Calculated properties

crystal, case, theory, remark, DW energy [mJ/m²], "barrier for the whole wall to move one step, with oxygen staying in its cation tetrahedron [mJ/m²]", "polarization step across the wall, oxygen staying in its cation tetrahedron [μC/cm²]"
the 180° domain wall on (100) in polar orthorhombic (Pca21) ZrO2, "with the tetragonal pattern kept and the polar layers in register, at +1% biaxial strain across the polar axis", PBEsol, not checked against measurements, 170.7, 84.0, 101.5
(101) head-to-tail 90° domain wall in ferroelectric orthorhombic HfO2 (Pca21), "a twin that exchanges a and c, by the operation (c,-b,a)", PBEsol, not checked against measurements, 604.8, 82.1, 75.5